Simulation summary

transition-state theory on ωB97M-V//r2SCAN+rVV10 run on OH-terminated amorphous SiO2 (4.1 OH nm⁻²), reaction [C4H7O2]* + Hf(NMe2)4 → NMe2* + [C4H7O2]Hf(NMe2)3 (Hf(NMe2)4 = tetrakis(dimethylamido)hafnium) at a full inhibitor layer of butanoic acid (bound by nPrCOOH + OH* → C4H7O2* + H2O; 3.4 per nm²), less one molecule per cell,, 1.45 nm² cell, gas at 10 Pa (remark: not checked against measurements; a higher saddle may lie on the way; an unconfirmed saddle; one patch of a glass that a learned potential made; the slab has a lower form; with estimated vibrations) finished: decadic logarithm of the rate coefficient in s⁻¹ for reaction out of the adsorbed state at 250 °C = 2.2
transition-state theory on rev-vdW-DF2//r2SCAN+rVV10 run on amorphous Si3N4 with 4.3 NH2 and 4.3 NH per nm², reaction RuO4 → RuO4* (in which the surface's Si-N bond parts) at a full inhibitor layer of butanoic acid (bound by nPrCOOH + NH2* → C4H7O2* + NH3; 4.3 per nm²), 1.16 nm² cell, gas at 10 Pa (remark: not checked against measurements; from a constrained structure, not a true saddle; its edge-sharing tetrahedra may be unusually reactive; its electronic state is in doubt; one patch of a glass that a learned potential made; the slab has a lower form; with estimated vibrations) finished: decadic logarithm of the rate coefficient in s⁻¹ for reaction out of the adsorbed state at 250 °C = -38.1
transition-state theory on ωB97M-V//r2SCAN+rVV10 run on OH-terminated amorphous Al2O3 (7.2 OH nm⁻²), reaction O-H* + Ru(EtCp)2 → O-Ru(EtCp)* + EtCpH (Ru(EtCp)2 = bis(ethylcyclopentadienyl)ruthenium) at a full inhibitor layer of acetic acid (bound by AcOH + OH* → C2H3O2* + H2O; 5.4 per nm²), 1.11 nm² cell, gas at 10 Pa (remark: not checked against measurements; crowded by its periodic images; from a constrained structure, not a true saddle; one patch of a glass that a learned potential made; the reference layer relaxed to a lower form; the slab has a lower form; with estimated vibrations) finished: decadic logarithm of the rate coefficient in s⁻¹ for reaction out of the adsorbed state at 250 °C = -51.5
transition-state theory on optB88-vdW//r2SCAN+rVV10 run on Ru(0001) (clean surface), reaction [C4H9S]* + Hf(OtBu)4 → OtBu* + [C4H9S]Hf(OtBu)3 (Hf(OtBu)4 = tetrakis(tert-butoxo)hafnium) at a full inhibitor layer of butanethiol (bound by BuSH → C4H9S* + ½ H2; 5.7 per nm²), less one molecule per cell,, 1.57 nm² cell, gas at 10 Pa (remark: not checked against measurements; a surface atom is drawn up, over an unknown barrier; an inhibitor lifts off the surface, over an unknown barrier; from a constrained structure, not a true saddle; with estimated vibrations) finished: decadic logarithm of the rate coefficient in s⁻¹ for reaction out of the adsorbed state at 250 °C = -46.7
transition-state theory on ωB97M-V//r2SCAN+rVV10 run on OH-terminated amorphous HfO2 (6.7 OH nm⁻²), reaction O-H* + Hf(NMe2)4 → O-Hf(NMe2)3* + HNMe2 (Hf(NMe2)4 = tetrakis(dimethylamido)hafnium) at a full inhibitor layer of aniline (bound by aniline + OH* → C6H6N* + H2O; 4.2 per nm²), 1.19 nm² cell, gas at 10 Pa (remark: not checked against measurements; a surface atom is drawn up, over an unknown barrier; an unconfirmed saddle; one patch of a glass that a learned potential made; with estimated vibrations) finished: decadic logarithm of the rate coefficient in s⁻¹ for reaction out of the adsorbed state at 250 °C = -13.6
transition-state theory on optB88-vdW//r2SCAN+rVV10 run on W(110) (clean surface), reaction [C2H5S]* + HfCp(NMe2)3 → NMe2* + [C2H5S]Hf(C5H5)(NMe2)2 (HfCp(NMe2)3 = (cyclopentadienyl)tris(dimethylamido)hafnium) at a full inhibitor layer of ethanethiol (bound by EtSH → C2H5S* + ½ H2; 6.1 per nm²), less one molecule per cell,, 1.48 nm² cell, gas at 10 Pa (remark: not checked against measurements; from a constrained structure, not a true saddle; with estimated vibrations) finished: decadic logarithm of the rate coefficient in s⁻¹ for reaction out of the adsorbed state at 250 °C = -10.8